First-principles data

## reaction Ni(CH2CHCH2)Cp(g) + 2 chd(g) → Ni(s) + 10/3 C6H6(g) + 3 H2(g), chd: 1,3-cyclohexadiene
rev-vdW-DF2 results
remark: this method missed its lab check, putting depositions too far uphill
reaction energy (electronic): -1.70 eV
reaction free energy ΔG(T = 200 °C, p_i = 1 bar for each gas): -3.98 eV
reaction free energy ΔG(T = 300 °C, p_i = 1 bar for each gas): -4.34 eV
reaction free energy ΔG(T = 400 °C, p_i = 1 bar for each gas): -4.71 eV

## reaction MoCp(CO)2(NO)(g) + 1/12 N2H4(g) → Mo(s) + 5/6 CpH(g) + 17/6 CO(g) + 7/12 N2(g) + 1/6 H2O(g)
RPBE//rev-vdW-DF2 results
remark: this method missed its lab check, putting depositions too far uphill
reaction energy (electronic): 1.40 eV
reaction free energy ΔG(T = 200 °C, p_i = 1 bar for each gas): -1.19 eV
reaction free energy ΔG(T = 300 °C, p_i = 1 bar for each gas): -1.68 eV
reaction free energy ΔG(T = 400 °C, p_i = 1 bar for each gas): -2.17 eV

## the reaction Cu(P(CH3)3)Cp(g) + 25/2 O3(g) → Cu(s) + P(CH3)3(g) + 5 CO2(g) + 25/2 O2(g) + 5/2 H2O(g)
optB88-vdW//rev-vdW-DF2 results
remark: this method missed its lab check, putting depositions too far uphill
reaction energy (electronic): -43.86 eV
reaction free energy ΔG(T = 200 °C, p_i = 1 bar for each gas): -48.69 eV
reaction free energy ΔG(T = 300 °C, p_i = 1 bar for each gas): -49.75 eV
reaction free energy ΔG(T = 400 °C, p_i = 1 bar for each gas): -50.77 eV

## reaction Sc(N(CH3)2)3(g) + SiH3N(CH3)2(g) → ScSi(s) + 4 CH3NCH2(g) + 7/2 H2(g)
r²SCAN+rVV10//rev-vdW-DF2 results
remark: this method missed its lab check, putting depositions too far uphill
reaction energy (electronic): 4.62 eV
reaction free energy ΔG(T = 200 °C, p_i = 1 bar for each gas): 0.47 eV
reaction free energy ΔG(T = 300 °C, p_i = 1 bar for each gas): -0.25 eV
reaction free energy ΔG(T = 400 °C, p_i = 1 bar for each gas): -0.97 eV